Simulation summary

G0W0@ωB97X-D3(BJ)//ωB97X-D3(BJ) predicts that gaseous AsCl2(NEt2) (name: dichloro(diethylamino)arsine) (remark: not checked against measurements) has an ionization energy of occupied level 21, counted from the highest, degenerate levels grouped of 28.5 eV.